Simulation summary

RbK2OsO4 (space group I-4m2), (100) facet, slab thickness = 9.5 Å
functional: DFT-r2SCAN
magnetic moment: 0.1 μB/atom

FeCo4Pt, (10-10) surface slab, thickness ≈ 10 Å, Mn substituted for the outermost Co
functional: DFT-r2SCAN
magnetic moment: 2.3 μB/atom

CrMnSe4 (space group P2/m), sheet, 2 layers
functional: rVV10
magnetic moment: 0.9 μB/atom

Mn3Ga, (10-10) surface slab, thickness ≈ 9 Å, Al substituted for the outermost Ga
functional: DFT-PBEsol
remark: doubtful
magnetic moment: 0.4 μB/atom

Mn4Ir2Rh4Pt2Al3Ga (space group Fmm2)
functional: DFT-HSE06
magnetic moment: 1.2 μB/atom

AgSnCrSe3 (space group Cmcm), (010) facet, slab thickness = 7.2 Å
functional: DFT-HSE06
magnetic moment: 0.5 μB/atom

MnCu3Fe2Ge6 (space group C2/m)
functional: DFT-PBEsol
magnetic moment: 0.2 μB/atom

MgVO3 (space group Cmcm), (010) facet, slab thickness = 5.1 Å
functional: HSE12s
magnetic moment: 0.2 μB/atom